Calculated properties

amorphous InGaZnO4, mean spectrum of 8 random O atoms, defect-free, quenched sample 6, 1 eV broadening, energy scale calibrated to ZnO's measured peak / r²SCAN with a full core hole (remark: such values missed their lab check; a learned potential made the glass) / onset of the O K-edge absorption (where the cross-section reaches 0.25 Mb) 532.19 eV / centroid of the O K-edge absorption (over 528 to 548 eV) 538.57 eV / peak energy of the O K-edge absorption (the only peak) 535.0 eV
*CH2C(C)CH2 → *CH2CC + *CH2 on the Al-terminated (110) facet of Al3Ta / rev-vdW-DF2 (remark: not checked against measurements) / reaction energy (each species adsorbed separately) 0.59 eV
hafnium zirconate (Cmmm), As in an interstitial position / r²SCAN with HSE06 band edges (remark: a lower state may be missing; the guest may have taken a host atom's site; the host's gap may be too narrow) / transition level above valence band (+3/-1) 3.45 eV / transition level below conduction band (+3/-1) 1.85 eV
monoclinic hafnium(IV) oxide (P21/c), Ir in an interstitial position, overall spin moment 0 μB when the defect charge is +1, 1 μB when it is 0 / DFT (r2SCAN) (remark: one charge is never the lowest (negative U); from an extrapolated curve; such values missed their lab check) / relaxation energy (charge 0, from the geometry of charge +1) 1.40 eV / Huang Rhys factor (charge 0, from the geometry of charge +1) 66
beta′-AgZn, r2SCAN-optimized geometry / HSE06 + Boltzmann transport with a constant relaxation time (remark: the same calculation in r2SCAN missed its lab check on Hall coefficients for a constant mean free path; the mean Hall coefficient's sign depends on the scattering that is assumed) / ordinary weak-field Hall coefficient at 295 K (negative if electron-like) 0.050 ×10⁻¹⁰ m³/C
SiF3I adsorbate on Ni-terminated δ-Ni2Si(100) (lattice axes b < a < c) / optB88-vdW//rev-vdW-DF2 (remark: the same calculation in rev-vdW-DF2 missed its lab check on binding energies) / harmonic free energy of adsorption at 10 Pa (200 °C) 0.40 eV / harmonic free energy of adsorption at 10 Pa (300 °C) 0.64 eV / harmonic free energy of adsorption at 10 Pa (400 °C) 0.88 eV
dissociation of an isolated CBr2I2 molecule into CBr2I and I⁻ upon capture of a free electron / PBE0-D3(BJ)//ωB97X-D3(BJ) (remark: not checked against measurements) / thermochemical threshold energy at 0 K -1.43 eV
β-Ga2O3 (010), clean surface, reaction Ga(CH3COO)* + CH3COOH(g) → Ga(CH3COO)2* + H* (on O) at a top Ga atom (originally bonded to 3 O), 1.37 nm² surface cell / ωB97M-V//r²SCAN+rVV10 (remark: not checked against measurements; a state may be metastable; the surface is metastable, as it has a lower form) / reaction energy of the ligand's uptake -3.23 eV
Y-doped m-Hf0.5Zr0.5O2 (P21/c), 6.25 cat% Y, with 1.56% compensating O vacancies, coherent with the (001) plane of the polar phase at -3% biaxial strain, in its own most stable orientation, one SQS supercell (Hf15Zr15Y2O63) / DFT-PBEsol (remark: not checked against measurements) / shortest edge of the pseudocubic cell 4.898 Å / middle edge of the pseudocubic cell 5.096 Å / longest edge of the pseudocubic cell 5.436 Å
perovskite SrTiO3, (001) film clamped to the lattice of CaRuO3, space group I4cm, pseudocubic axes a ≤ b, single domain at 0 K and fixed strain / r²SCAN+rVV10 with PBEsol's Born charges and ε∞ (remark: this method missed its lab check; the cell is polar, so this may be a frozen ferroelectric's response; omits the quantum motion that keeps real SrTiO3 non-polar) / permittivity between fields of ±1 MV/cm (normal to the film) 60.3 / polarization induced by 1 MV/cm (normal to the film, in the stiffer sense) 4.21 μC/cm² / energy density stored at 1 MV/cm (normal to the film, in the stiffer sense) 2.04 J/cm³
niobium trialuminide (I4/mmm), Co on the Al site, Wyckoff position 2b (Al), D0_22 phase / PBEsol + defect scattering theory (remark: not checked against measurements; only the initial slope, as a whole at.% may add far less; the functionals differ widely) / residual resistivity in the dilute limit (averaged over directions) 255 μΩ cm per at.%
clean TiN(100), MoO2Cl2 adsorbed on a full inhibitor layer of pyridine (bound by pyridine → C5H4N* + ½ H2; 4.5 per nm²), surface cell area 1.78 nm², p = 10 Pa / transition-state theory on rev-vdW-DF2//r²SCAN+rVV10 (remark: not checked against measurements; the adsorbed precursor is ionized, so this holds only at about one per cell; with estimated vibrations) / log10 of the equilibrium fractional coverage by the intact molecule, ignoring reactions (400 °C) -6.5
diamond cubic elemental silicon, Be in an interstitial position, charge +2, atom: Si with 4 Si at 2.38 Å and 1 Be at 2.40 Å, 2.4 Å from the defect / HSE06 ΔSCF on r²SCAN geometries (remark: such values missed their lab check; one k-point can split like atoms by about 0.3 eV; the frozen core may make Si's shifts 10 to 20% too large) / core-level Si 2p binding-energy shift (relative to the perfect crystal) 0.96 eV
a-In–Ga–Zn–O with cation ratio In:Ga:Zn = 2:1:1, In atom (bonded to 6 O; 2.79 Å from the defect) at interstitial H (charge +1; as a hydroxyl; nearest metals In at 2.7 Å, In at 2.7 Å, In at 2.8 Å, In at 3.2 Å and Ga at 3.4 Å) / LAK on r²SCAN geometries (remark: such values missed their lab check, which had only other elements; a learned potential made the glass) / quadrupole coupling C_Q of ¹¹⁵In -125 MHz
gas-phase dissociation EtCOMe⁺ → CH3CHC(O)CH3⁺ (rearranged) + H, parent molecule: 2-butanone / ωB97M-V//ωB97X-D3(BJ) (remark: not checked against measurements) / dissociation energy at 0 K 1.35 eV
amorphous SiO2 with 4.1 OH per nm², tetrakis(dimethylamido)hafnium adsorbed on a full inhibitor layer of bis(dimethylamino)dimethylsilane (bound by SiMe2(NMe2)2 + H* → SiC4H12N* + C2H7N; 2.1 per nm²), less one molecule per cell,, 1.45 nm² cell / optB88-vdW//r²SCAN+rVV10 (remark: not checked against measurements; one patch of a glass that a learned potential made; the reference layer relaxed to a lower form; the slab has a lower form) / molecular adsorption energy (negative if bound) -1.13 eV
CH3OH on CH2CHCH2-precovered Rh(111) (3.0 CH2CHCH2/nm²), surface cell area 1.01 nm² / rev-vdW-DF2 (remark: this method missed its lab check on clean surfaces) / adsorption energy (negative if bound) -0.48 eV
gaseous AlH(tBu), name: (tert-butyl)hydridoaluminium / binary-encounter-Bethe (BEB) theory on Hartree-Fock orbitals with an ωB97M-V threshold (remark: not checked against measurements) / peak total electron-impact ionization cross section 14.8 Å² / electron energy at the peak of the ionization cross section 66 eV
clean (110) surface of tungsten, reaction HfCp2Cl2 → Hf(C5H5)2Cl* + Cl* (HfCp2Cl2 = dichlorobis(cyclopentadienyl)hafnium) at a full inhibitor layer of acetic acid (bound by AcOH → C2H3O2* + ½ H2; 7.4 per nm²), surface cell area 1.48 nm², p = 10 Pa / transition-state theory on r²SCAN+rVV10 (remark: not checked against measurements; from a constrained structure, not a true saddle; the final products' energy is unknown; with estimated vibrations) / log10 of the net rate per site in s⁻¹, ignoring competing reactions (150 °C) -73.7 / log10 of the net rate per site in s⁻¹, ignoring competing reactions (250 °C) -60.0 / log10 of the net rate per site in s⁻¹, ignoring competing reactions (350 °C) -50.6
CF adsorbate on Ir(111) / RPBE//rev-vdW-DF2 (remark: the same calculation in rev-vdW-DF2 missed its lab check) / formation energy (against CH4(g), HF(g) and H2(g)) 1.56 eV
H loss from adsorbed CH3NH2 to give CH2NH2* and H* on β-Mo2N(001) with Mo/N termination / r²SCAN+rVV10//rev-vdW-DF2 (remark: the same calculation in rev-vdW-DF2 missed its lab check) / activation barrier from the adsorbed reactant 0.86 eV / energy of the transition state relative to the gas-phase reactant -0.71 eV
gaseous Al(CH2SiMe3)Cl2, name: dichloro(trimethylsilylmethyl)aluminium / ωB97M-V without VV10//ωB97X-D3(BJ) / dipole moment 2.80 D
Ruddlesden-Popper Sr5Ti4O13, (001) film clamped to the lattice of SrMoO3, space group Cmc21, the ideal Ruddlesden-Popper cell's axes a ≤ b, single domain at 0 K and fixed strain / DFT (LDA) (remark: the same calculation in r2SCAN+rVV10 missed its lab check; the cell is polar, so this may be a frozen ferroelectric's response) / permittivity between fields of ±1 MV/cm (normal to the film) 34.5 / polarization induced by 1 MV/cm (normal to the film) 2.96 μC/cm² / energy density stored at 1 MV/cm (normal to the film) 1.48 J/cm³
Cu3Ti-type Cu3Sn, (010) surface on top, [100] current flow, single-crystal, purely diffuse surfaces, a the shorter of the a and b axes / r²SCAN + a Boltzmann size-effect model (remark: not checked against measurements; its bulk resistivity comes from a calculation that missed its lab check) / square-wire resistivity at 295 K (5 nm wide) 22.9 μΩ cm / square-wire resistivity at 295 K (10 nm wide) 14.1 μΩ cm / square-wire resistivity at 295 K (20 nm wide) 9.58 μΩ cm